Simulation summary

Crystal & Space group & System & Method & Remark & Result \\
\hline
(001) Au$_{3}$Pd$_{4}$Ta$_{2}$ surface & C2/m, No. 12 & 16.3-Å-thick slab & HSEsol & - & density of states N(E) averaged over approximately E$_{F}$ ± 0.2 eV 0.318 states/eV per atom \\
(010) B$_{2}$LaRu$_{2}$ surface & Fddd, No. 70 & 4.5-Å-thick slab & r2SCAN meta-GGA & - & density of states N(E) averaged over approximately E$_{F}$ ± 0.2 eV 0.629 states/eV per atom \\
EuHgPb & P6$_{3}$mc, No. 186 & - & HSEsol & doubtful & density of states N(E) averaged over approximately E$_{F}$ ± 0.2 eV 0.112 states/eV per atom \\
Hf$_{2}$Se$_{6}$Ta & R$\bar{3}$, No. 148 & atomically thin sheet, 1 monolayer & HSE06+D3(BJ) & doubtful & density of states N(E) averaged over approximately E$_{F}$ ± 0.2 eV 0.359 states/eV per atom \\
(11$\bar{2}$0) CaScSe$_{2}$ surface & R$\bar{3}$m, No. 166 & 3.9-Å-thick slab & HSE06 hybrid DFT & - & density of states N(E) averaged over approximately E$_{F}$ ± 0.2 eV 0.646 states/eV per atom \\
W4Mo3 & C2/m & (001) surface, 10.4 Å film & r2SCAN meta-GGA & - & density of states N(E) averaged over approximately E$_{F}$ ± 0.2 eV 0.797 states/eV per atom \\
(101) Mo$_{4}$W$_{5}$ surface & I4/mmm, No. 139 & 11.9-Å-thick slab & HSE06 hybrid DFT & - & density of states N(E) averaged over approximately E$_{F}$ ± 0.2 eV 0.585 states/eV per atom \\
(10$\bar{1}$0) GaNiZr surface & P$\bar{6}$2m, No. 189 & 5.9-Å-thick slab & r2SCAN meta-GGA & - & density of states N(E) averaged over approximately E$_{F}$ ± 0.2 eV 0.961 states/eV per atom \\
Ru2PtGa3 & - & (010) film, about 13 Å thick ({110} on the underlying cubic axes), with Ir for the outermost Ru & DFT (PBEsol) & - & density of states N(E) averaged over approximately E$_{F}$ ± 0.2 eV 0.267 states/eV per atom \\
CaY$_{3}$ & P6$_{3}$/mmc, No. 194 & - & DFT (PBEsol) & - & density of states N(E) averaged over approximately E$_{F}$ ± 0.2 eV 2.025 states/eV per atom \\
Cu2DySi2 & I4/mmm & (100) face, 7.8 Å thick film & DFT (PBEsol) & - & density of states N(E) averaged over approximately E$_{F}$ ± 0.2 eV 1.679 states/eV per atom; spin polarisation in the vicinity of the Fermi level -75.51 %; largest local magnetic moment (spin contribution) 4.741 μ_B \\
(111) L12 Mn$_{3}$Sb surface & Pm$\bar{3}$m, No. 221 & 6.5-Å-thick slab & r²SCAN+rVV10 & - & density of states N(E) averaged over approximately E$_{F}$ ± 0.2 eV 0.786 states/eV per atom; spin polarisation in the vicinity of the Fermi level -60.74 %; largest local magnetic moment (spin contribution) 4.107 μ_B \\
AsC$_{2}$GeZr$_{4}$ & - & (11$\bar{2}$0)-oriented slab, around 8 angstroms thick, outermost zirconium swapped out for scandium & DFT (PBEsol) & - & density of states N(E) averaged over approximately E$_{F}$ ± 0.2 eV 0.441 states/eV per atom \\
(110) CuNbRu surface & I4mm, No. 107 & 4.6-Å-thick slab & DFT (PBEsol) & - & density of states N(E) averaged over approximately E$_{F}$ ± 0.2 eV 0.968 states/eV per atom \\
(110) MoNi$_{2}$Zn surface & P4/mmm, No. 123 & 11.1-Å-thick slab & r²SCAN+rVV10 & - & density of states N(E) averaged over approximately E$_{F}$ ± 0.2 eV 0.685 states/eV per atom \\
(001) Ba$_{8}$CuGa$_{2}$ surface & C2/m, No. 12 & 15.0-Å-thick slab & DFT-LDA & - & density of states N(E) averaged over approximately E$_{F}$ ± 0.2 eV 0.808 states/eV per atom \\
Y6Ru5Ag & Immm & (001) surface, 14.3 Å film & DFT (PBEsol) & - & density of states N(E) averaged over approximately E$_{F}$ ± 0.2 eV 0.816 states/eV per atom \\
Au6Ag2In & C2/m & (100) surface, 8.7 Å film & DFT-LDA & - & density of states N(E) averaged over approximately E$_{F}$ ± 0.2 eV 0.289 states/eV per atom \\
Cu$_{4}$Ni & - & (110)-oriented slab, ~8 Å slab cut parallel to the {210} planes of the cubic parent structure & vdW-DF-cx & - & density of states N(E) averaged over approximately E$_{F}$ ± 0.2 eV 0.489 states/eV per atom \\
C$_{4}$Nb$_{2}$Ti$_{3}$ & C2/m, No. 12 & - & DFT (PBEsol) & - & density of states N(E) averaged over approximately E$_{F}$ ± 0.2 eV 0.352 states/eV per atom; G$_{H}$ 148.0 GPa; polycrystalline Young's modulus (Hill) 365.0 GPa; Poisson's ratio (Voigt–Reuss–Hill average) 0.234; polycrystalline P-wave velocity 8.339 km s⁻¹; speed of sound (shear waves, polycrystal) 4.917 km s⁻¹ \\
(101) AuGaZr$_{4}$ surface & P4/mcc, No. 124 & 6.3-Å-thick slab & DFT (PBEsol) & - & density of states N(E) averaged over approximately E$_{F}$ ± 0.2 eV 1.314 states/eV per atom \\
(311) Pt surface & - & 7.1-Å-thick slab & r²SCAN+SOC & - & density of states N(E) averaged over approximately E$_{F}$ ± 0.2 eV 1.460 states/eV per atom \\
(11$\bar{2}$0) CuIn$_{4}$Pt$_{2}$ surface & R$\bar{3}$m, No. 166 & 10.7-Å-thick slab & r2SCAN meta-GGA & - & density of states N(E) averaged over approximately E$_{F}$ ± 0.2 eV 0.440 states/eV per atom \\
(10$\bar{1}$1) CoNi surface & R$\bar{3}$m, No. 166 & 8.5-Å-thick slab & DFT (PBEsol) & - & density of states N(E) averaged over approximately E$_{F}$ ± 0.2 eV 1.203 states/eV per atom; spin polarisation in the vicinity of the Fermi level -73.24 %; largest local magnetic moment (spin contribution) 1.796 μ_B \\
Sc$_{2}$Y$_{3}$ & C2/c, No. 15 & - & r2SCAN meta-GGA & - & density of states N(E) averaged over approximately E$_{F}$ ± 0.2 eV 1.736 states/eV per atom \\
CaCo$_{2}$P$_{2}$ & - & (100)-oriented slab, about 8 Å thick, orientation given in the ordered crystal's axes, with barium in place of the outermost calcium & r2SCAN meta-GGA & - & density of states N(E) averaged over approximately E$_{F}$ ± 0.2 eV 0.671 states/eV per atom \\
Cu8Sn & I4/mmm & (001) surface, 5.6 Å film & HSE06 hybrid DFT & - & density of states N(E) averaged over approximately E$_{F}$ ± 0.2 eV 0.259 states/eV per atom \\
Au$_{5}$Sc & - & (010)-oriented slab, around 8 angstroms thick, outermost gold swapped out for copper & HSE06 hybrid DFT & doubtful & density of states N(E) averaged over approximately E$_{F}$ ± 0.2 eV 0.382 states/eV per atom \\
Hf4MnFe3 & P4/mmm & - & r2SCAN meta-GGA & - & density of states N(E) averaged over approximately E$_{F}$ ± 0.2 eV 0.413 states/eV per atom; spin polarisation in the vicinity of the Fermi level -47.58 %; G$_{H}$ 86.04 GPa; polycrystalline Young's modulus (Hill) 194.0 GPa; C$_{11}$ 189.9 GPa; C$_{12}$ -12.60 GPa \\
CaLaNiCu & Amm2 & (010) surface, 5.9 Å film & vdW-DF-cx & - & density of states N(E) averaged over approximately E$_{F}$ ± 0.2 eV 0.870 states/eV per atom \\
Mo$_{4}$Zr & - & (100)-oriented slab, ~7 Å slab cut parallel to the {210} planes of the cubic parent structure & optPBE-vdW & - & density of states N(E) averaged over approximately E$_{F}$ ± 0.2 eV 0.929 states/eV per atom \\
(10$\bar{1}$0) Sc$_{2}$SiTe surface & R$\bar{3}$m, No. 166 & 4.5-Å-thick slab & DFT-LDA & - & density of states N(E) averaged over approximately E$_{F}$ ± 0.2 eV 0.912 states/eV per atom \\